{"formula": "V2Se3Te", "sg": "R3m", "xc": "LDA", "calculated electronic band gap [eV]": 0.0}
{"formula": "BaZnS2O8", "sg": "P-3", "xc": "MACE-MPA-0 (machine-learned potential)", "V/N [Å³ per atom]": 14}
{"formula": "SrSnS2", "sg": "Pmc21", "xc": "mBEEF", "conduction-band effective mass [mₑ]": 0.21}
{"formula": "RuNi2Ga", "sg": "P4/mmm", "case": "constrained to the FeNi2Ga lattice", "xc": "HSE06", "calculated electronic band gap [eV]": 0.0}
{"formula": "La4ZnAg2Ga", "sg": "R-3m", "case": "R-3m order with 50% unlike pairs", "xc": "r2SCAN", "heat of formation [eV atom⁻¹]": -0.4}
{"formula": "Rb2InBr4Cl", "sg": "I4mm", "xc": "HSE06", "heat of formation [eV atom⁻¹]": -1.5}
{"formula": "Mo3PtS7Te", "sg": "Pm", "case": "-2.4% uniaxial strain along [100]", "xc": "rev-vdW-DF2", "V/N [Å³ per atom]": 20}
{"formula": "Al5InN6", "sg": "P2/m", "xc": "PET-MAD-S 1.6 (machine-learned potential)", "V/N [Å³ per atom]": 9}
{"formula": "FeRuPt4Ni4", "sg": "P4mm", "case": "+0.75% (110) biaxial strain", "xc": "PBEsol", "strain component in the direction normal to (110) [%]": -0.778}
{"formula": "Nb2GaAl3", "sg": "R-3m", "xc": "BEEF-vdW", "calculated electronic band gap [eV]": 0.0}
{"formula": "Co2PtMn", "sg": "Pmmm", "xc": "PET-OMat-S (machine-learned potential)", "remark": "not the ground state", "V/N [Å³ per atom]": 12}
{"formula": "C8H14O6Te2", "sg": "P-1", "xc": "rVV10", "G_VRH [GPa]": 5.15, "Hill Young's modulus EH [GPa]": 14.16, "Poisson's ratio from the Hill-averaged bulk and shear moduli": 0.374}
{"formula": "Cd2PtSn", "sg": "Cmc21", "case": "+0.5% uniaxial strain along [001]", "xc": "r2SCAN", "maximum distance from Cd to its first-shell neighbors [Å]": 3.568, "average transverse strain [%]": -0.197}
{"formula": "CsRbLi2Br4", "sg": "Imm2", "case": "sheared by +1.2% between the [100] and [010] axes", "xc": "PBEsol", "calculated electronic band gap [eV]": 4.2}
{"formula": "hexagonal La2O3", "case": "uniaxially strained by +2% along [11-20]", "xc": "PBEsol", "average transverse strain [%]": -0.794}
{"formula": "KrF3", "sg": "P21/c", "xc": "rSCAN", "remark": "doubtful: it includes the strain energy of another functional's geometry", "heat of formation [eV atom⁻¹]": 0.0}
{"formula": "Ti3AlN2 MAX phase", "xc": "r2SCAN", "V/N [Å³ per atom]": 12}
{"formula": "TaCo5Al4", "sg": "P4/mmm", "xc": "OFR2", "density of states within about 0.2 eV of the Fermi energy [states/eV per atom]": 0.383}
{"formula": "HgZnSn2Sb4", "sg": "Aem2", "xc": "r2SCAN", "V/N [Å³ per atom]": 33}
{"formula": "ScNiGa5", "sg": "P4/mmm", "xc": "HSE06", "density of states within about 0.2 eV of the Fermi energy [states/eV per atom]": 0.331, "G_VRH [GPa]": 49.05, "Hill Young's modulus EH [GPa]": 125.6, "single-crystal elastic constant C11 [GPa]": 182.1, "single-crystal elastic constant C12 [GPa]": 38.51, "single-crystal elastic constant C13 [GPa]": 57.25}
{"formula": "Cs3ScF6", "sg": "Fm-3m", "xc": "HSE06", "conduction-band effective mass [mₑ]": 0.46}
{"formula": "CaCdNb4O12", "sg": "C2/m", "case": "uniaxially strained by -0.5% along [010]", "xc": "PET-OMAD-S (machine-learned potential)", "V/N [Å³ per atom]": 13}
{"formula": "Mg2Hf2Nb", "sg": "I4/mmm", "xc": "r2SCAN", "density [g/cc]": 7.745, "average nearest-neighbor distance ⟨dNN⟩ [Å]": 3.018, "cell parameter a [Å]": 3.018, "unit-cell edge length c [Å]": 23.47, "average Nb-site bond length (12 nearest neighbors) [Å]": 3.034}
{"formula": "Cr3Ge", "sg": "Fm-3m", "case": "+0.5% (111) biaxial strain", "xc": "PBEsol", "atomic orbital magnetic moment (most magnetic element) [μ_B]": 0.001, "ΔE vs. the undeformed cell [meV per atom]": 0.497, "mean in-plane stress σ∥ (positive = tensile) [GPa]": 1.613}
{"formula": "ScTi2AsO6", "sg": "R3", "xc": "PBEsol", "density of states within about 0.2 eV of the Fermi energy [states/eV per atom]": 0.394, "spin polarisation of the electronic states near the Fermi level [%]": 75.41, "largest local magnetic moment (spin contribution) [μ_B]": 0.933}
{"formula": "Mo3Fe2", "sg": "P4/mmm", "xc": "PBEsol", "heat of formation [eV atom⁻¹]": 0.2}
{"formula": "2Ha-TaSe2", "case": "uniaxially strained by -2% along [11-20]", "xc": "HISS+SOC", "density of states within about 0.2 eV of the Fermi energy [states/eV per atom]": 0.446}
{"formula": "K2TeF2Cl4", "sg": "I4/mmm", "xc": "WC", "calculated Eg (direct) [eV]": 2.966}
{"formula": "AsOF", "sg": "P21", "xc": "LDA", "V/N [Å³ per atom]": 15}
{"formula": "Ni3Co4Al", "sg": "P4/mmm", "xc": "SCAN", "density of states within about 0.2 eV of the Fermi energy [states/eV per atom]": 0.714, "spin polarisation of the electronic states near the Fermi level [%]": -64.48, "largest local magnetic moment (spin contribution) [μ_B]": 1.850}
{"formula": "full-Heusler YPd2Sb", "xc": "r2SCAN", "density of states within about 0.2 eV of the Fermi energy [states/eV per atom]": 0.260, "mean Fermi speed [10⁵ m/s]": 5.921, "single-crystal elastic constant C11 [GPa]": 107.6, "single-crystal elastic constant C12 [GPa]": 119.7, "single-crystal elastic constant C44 [GPa]": 37.26}
{"formula": "LuFeSi", "sg": "P4/nmm", "xc": "PBEsol", "density [g/cc]": 8.868, "average nearest-neighbor distance ⟨dNN⟩ [Å]": 2.462, "cell parameter a [Å]": 3.946, "unit-cell edge length c [Å]": 6.228, "minimum nearest-neighbour distance for Fe [Å]": 2.296}